Compound & Space group & Method & Result \\
\hline
Sc3Pt2AuIn3 & P-62m & r2SCAN & spectral width of the hyperbolic regime 0.20 eV; avg. Im ε$_{inter}$ for λ from 800 to 2500 nm 20 \\
Nb6WRh & I4/mmm & r2SCAN & imaginary part of the interband dielectric function at 3 eV 19; imaginary part of the interband dielectric function at 5 eV 16 \\